| formula | system | method | remark | ΔIP vs. bare film (bulk VBM reference, mean of both surfaces) [eV] |
|---|---|---|---|---|
| isolated slab with 8 metal-atom layers built from bulk ferroelectric Pca21 ZrO2 in the (011) orientation | polar axis along c, 1×2 cell, OH⁻ added to the positive face and H⁺ to the negative face, 1 of each per 76 Å² cell | r²SCAN+rVV10 | not checked against measurements; the bare film is only metastable; sensitive to the arrangement of H | 0.49 |
| a free-standing (101) film of 5 cation layers cut from tetragonal (P42/nmc) HfO2 | indexed on a 3.6 × 3.6 × 5.2 Å cell, with 4 H2O taken up on each face per 45 Å² cell | r²SCAN+rVV10 | not checked against measurements; the bare film is only metastable; it may have no barrier to the lower form; some molecules are loosely bound and turn easily; sensitive to the arrangement of H; only metastable | -1.31 |